Calculated properties

Within DFT (r2SCAN), LuIrSi3 (I4mm) (remark: without LO-TO splitting) is found to have a highest-frequency Γ mode without LO–TO splitting of 445 cm^-1.